| crystal | space group | system | functional | remark | ballistic conductance at -0.2 eV relative to the Fermi level [G₀] | ballistic conductance at -0.1 eV relative to the Fermi level [G₀] | ballistic conductance at +0.1 eV relative to the Fermi level [G₀] | ballistic conductance at +0.2 eV relative to the Fermi level [G₀] |
|---|---|---|---|---|---|---|---|---|
| RhSi | #198 | freestanding NW (wire axis ∥ [110], D = 1.07 nm), 46 atoms/cell, cell formula Rh23Si23, 300 K, I ∥ wire axis | PBEsol on rescaled r²SCAN geometries | not checked against measurements | 0.910 | 1.29 | 1.43 | 1.15 |